Calculated properties

With r2SCAN meta-GGA, we obtain for Ba₂LaSbO₆ [C2/m, monoclinic] a mean Bader charge (Ba) of 1.59 e, a mean Bader charge (La) of 2.10 e, a mean Bader charge (Sb) of 3.02 e and a mean Bader charge (O) of -1.38 e.

Calculations on SrP₂O₆ [P2₁/c, monoclinic] with r2SCAN meta-GGA yield a mean Bader charge (Sr) of 1.72 e, a mean Bader charge (P) of 3.88 e and a mean Bader charge (O) of -1.58 e.